DFT results

PBEsol on r2SCAN geometries predicts that the recoil ejection of Si from the surface of bare C54-TiSi2(001) (kick 25° from the outward normal at a random open azimuth to the Si atom, which has 4 Si-Ti and 3 Si-Si bonds to the surface and is outermost, 1.57 nm² cell at 0 K) (remark: not checked against measurements) has an E_removal (neutral Si to infinite separation, unrelaxed) of 6.12 eV.
r2SCAN+rVV10 on r2SCAN geometries predicts that the recoil ejection of AlCl2 from the surface of initially clean α-Al2O3(0001) after substitution of O by 2 Cl (5.1 nm⁻²) (AlCl2 recoiling as a unit along the outward normal, bound to the surface by 2 Al–Cl bonds, its Al initially 1.59 Å below the uppermost atom, 1.37 nm² supercell at 0 K) (remark: not checked against measurements) has an energy to remove a neutral AlCl2 fragment to infinity without any relaxation of 5.61 eV.